Crystal & Symmetry & Case & Theory & Remark & Result & observed \\
\hline
Nb$_3$Fe$_2$Au intermetallic & No. 123 & - & PET-OMat-S (machine-learned potential) & - & shear modulus (Hill average) 54.88 GPa; Young's modulus (Hill average) 149.6 GPa; elastic constant C11 246.7 GPa; elastic constant C12 139.3 GPa; elastic constant C13 150.5 GPa; elastic constant C33 258.3 GPa & - \\
WRu$_8$ intermetallic & No. 139 & - & LDA & - & density of states within about 0.2 eV of the Fermi level 1.084 states/eV per atom & - \\
Cu4Cd2Ge2SeSTe6 & Cm & -1.5% biaxial strain in the (001) plane & N12 & - & energy relative to the unstrained cell 3.820 meV/atom; mean in-plane stress, positive in tension -1.416 GPa & - \\
As$_4$Se$_3$ & No. 166 & - & rev-vdW-DF2 & - & lowest optical phonon at the zone centre (negative if imaginary) 36.16 cm⁻¹ & - \\
SbGaCl$_6$ & No. 148 & - & r2SCAN & - & mean electron mass 0.85 electron masses & - \\
B2 GeTe & - & - & OFR2 & - & reflectance at 589 nm 72.57 %; refractive index at 589 nm 3.231; extinction coefficient at 589 nm 5.406; refractive index at 193 nm 0.714; extinction coefficient at 193 nm 2.304 & GeTe (R3m): refractive index 6 (polycrystal, 298 K, zero-frequency limit, electronic part only) \\
magnesium cadmium mercury telluride (MgCdHg$_2$Te$_4$) & No. 25 & - & PBEsol+D3(BJ) & doubtful: it includes the strain energy of another functional's geometry & energy of formation -0.24 eV per atom & - \\
CdSnP$_2$ chalcopyrite & - & - & PBEsol0 & - & calculated band gap 1.66 eV & band gap 1.17 eV (chalcopyrite) \\